{"compound": "trigonal Pt3NiAl5", "space_group": "No. 156", "system": "neutral Al antisite on the Ni site (Al_{Ni}), 36-atom simulation cell", "method": "MGGAC", "density of states N(E) averaged over approximately EF ± 0.4 eV [states/eV per atom]": 0.442}
{"compound": "delta-Pd2Al3", "space_group": "No. 164", "system": "substitutional Zr on the Al site (Zr_{Al}) (6-fold site), doped with 5.56% zirconium", "method": "DFT-PBEsol", "density of states N(E) averaged over approximately EF ± 0.4 eV [states/eV per atom]": 0.286}
{"compound": "rhombohedral Sc4Zn3Al", "space_group": "No. 166", "system": "neutral Sc antisite on the Zn site (Sc_{Zn}) (site 1 of 2), 32-atom simulation cell", "method": "HSE03", "density of states N(E) averaged over approximately EF ± 0.4 eV [states/eV per atom]": 0.669}
{"compound": "cubic ScTaCr4", "space_group": "No. 216", "system": "substitutional Mo on the Ta site (Mo_{Ta}), doped with 25% molybdenum", "method": "DFT (LDA)", "density of states N(E) averaged over approximately EF ± 0.4 eV [states/eV per atom]": 0.652}
{"compound": "ZrCo4Ge6", "space_group": "I-42m", "method": "r2SCAN+rVV10", "density of states N(E) averaged over approximately EF ± 0.4 eV [states/eV per atom]": 0.521}
{"compound": "orthorhombic MgCu2O3", "space_group": "No. 59", "method": "DFT (LDA)", "remark": "doubtful: the cell isn't fully relaxed", "density of states N(E) averaged over approximately EF ± 0.4 eV [states/eV per atom]": 0.344}
{"compound": "FeAl", "space_group": "Pm-3m", "system": "Ti substituting for Al, 1 in 16", "method": "DFT-r2SCAN", "remark": "doubtful", "density of states N(E) averaged over approximately EF ± 0.4 eV [states/eV per atom]": 0.564, "electron spin polarization in an energy window around EF [%]": -34.61, "total spin magnetic moment of the cell [μ_B]": 10.68, "max. atomic spin moment ms [μ_B]": 2.020}
{"compound": "D022 NbAl3", "space_group": "I4/mmm", "system": "Sn substituting for Al (site 2 of 2), 1 in 27", "method": "DFT (LDA)", "density of states N(E) averaged over approximately EF ± 0.4 eV [states/eV per atom]": 0.186}